Computed values

1. one Li atom on free-standing pristine monolayer h-BN, at 6% biaxial tension, landing site, 72 atoms in the sheet supercell: HSE06+rVV10 on r2SCAN+rVV10 geometries E<sub>HOMO</sub> − E<sub>vac</sub> (atom side) -3.02 eV, LUMO energy relative to the vacuum level on the atom's side -1.80 eV
2. titanium-doped Hf<sub>0.5</sub>Zr<sub>0.5</sub>O<sub>2</sub> in the polar Pca2_1 phase, Ti on 6.25% of cation sites, zero stress, single Hf<sub>15</sub>Zr<sub>15</sub>Ti<sub>2</sub>O<sub>64</sub> SQS cell, homogeneous polarization switching with polar and spacer layers interchanged: r2SCAN+rVV10 (remark: another path to the same state is lower) V‡ per cation site 35.38 Å^3, calculated E<sub>g</sub> (at the transition state) 3.84 eV
3. hydroxylated α-cristobalite SiO<sub>2</sub>(101) (single silanols, 4.9 OH/nm²), C atom (in C2H7HfO2S; bonded to 3 H and O; one of 2 alike) of the adsorbed product of the step O-Hf(OMe)3* + H2S → O-Hf(OMe)2(SH)* + MeOH (earlier: Hf(OMe)4 monomer binds at O-H and loses OMe as MeOH), surface coverage 0.61 nm⁻²: r2SCAN ΔSCF on r2SCAN+rVV10 geometries (remark: not checked against measurements; the product may have lower forms) C 1s XPS chemical shift from C bound to 3 H and one O in gas-phase hafnium(IV) methoxide -0.13 eV, initial-state part of the C 1s shift (relative to C bonded to 3 H and O in gaseous Hf(OMe)4) 0.65 eV, final-state (screening) part of the C 1s shift (relative to C bonded to 3 H and O in gaseous Hf(OMe)4) -0.78 eV
4. OH-terminated 4H-SiC(0001) (one OH per surface Si atom), etch step (*C)3Si(OH) + HCl(g) → (*C)3SiCl + H2O(g) (HCl replacing OH), 0.98 nm² surface cell: HSE06-D3(BJ)//r2SCAN+rVV10 with a ωB97M-V cluster correction (remark: not checked against measurements; on the hexagonally stacked one of this polytype's two terraces) pre-reaction adsorption energy (negative = favorable) -0.27 eV, reaction energy from separated reactants to separated products 0.38 eV, reaction energy from separated reactants to adsorbed products -0.06 eV, E<sub>des</sub> of the gaseous product 0.44 eV